- trigonal Al2TiSr2BaO9 (P-3m1): r2SCAN meta-GGA ΔH_mix relative to Sr3TiAl2O9 (P-3m1) and Ba3TiAl2O9 (P-3m1) 8.247 meV atom⁻¹